DFT results

crystal	space group	case	method	remark	result
ordered Mg0.125Cd0.125Zn0.75Se	P-4m2	neutral Zn vacancy (site 1 of 2), supercell of 32 atoms	vdW-DF2	doubtful: the moment doesn't fit the electron count, so bands are partly filled on this k-mesh	total spin moment m_s of the cell 0.848 μ_B; highest spin moment of any atom 0.167 μ_B
SiAsS	P-1	freestanding sheet, 1-layer	HSE06+D3	-	average nearest-neighbour interatomic distance 2.227 Å; separation of the outermost nuclei along the surface normal 2.788 Å; unit-cell edge length a 4.392 Å; lattice parameter b 5.845 Å
BaSbAsO6	P312	-	DFT-HSE06	-	calculated widest DOS gap near the Fermi level E_F 4.981 eV; calculated occupied-unoccupied gap 4.981 eV
TeAsCl	P63mc	freestanding sheet, 1-layer	DFT (LDA)	doubtful	conduction band minimum below the vacuum level 5.58 eV